Computed values

KLaTi2O6 [P4/mmm], -1.5% biaxial strain parallel to (100) | DFT (LDA) | electron effective mass: 0.57 electron masses